First-principles data

Within DFT-r2SCAN, TaHfSi3C5 (space group Cm) is found to have a mean distance from the Hf site to its 4 nearest neighbours of 2.156 Å.

Within DFT-r2SCAN, HfSi6CGe6 (space group Cm) is found to have a mean distance from the Hf site to its 4 nearest neighbours of 2.631 Å.